First-principles data

PBEsol ΔSCF on r²SCAN+rVV10 geometries run on α-cristobalite SiO2(101) with 4.9 single silanols per nm², C atom (bonded to H, 2 C and Sc; C-C 1.42 to 1.43 Å, C-Sc 2.43 Å) of intact adsorbed ScCp3, coverage 0.61 per nm² (remark: not checked against measurements; partly dissociated, with a bond stretched by over 18%) finished: core-level C 1s binding-energy shift (relative to C bonded to H, 2 C and Sc in gaseous ScCp3) = -1.13 eV